First-principles data

Al5Cu2Ru2Ni in Cm was studied in PET-OMat-S (machine-learned potential), where its volume per atom equals 14 Å³/atom.

Within r2SCAN+rVV10, the (110) facet of MoV in Pm-3m (t_film = 8.6 Å) is found to have a mean density of states in a window of roughly ±0.2 eV centred on EF of 0.886 states/eV per atom.

Within HSE, the (010) facet of Bi2S2Se in Immm (t_film = 5.5 Å) is found to have a calculated minimum direct band gap of 1.951 eV.

Within GGA-PBEsol, the Mg_Ag defect in Sn5AgAu6 in Pm (sublattice concentration 1/4) is found to have a mean density of states in a window of roughly ±0.4 eV centred on EF of 0.364 states/eV per atom.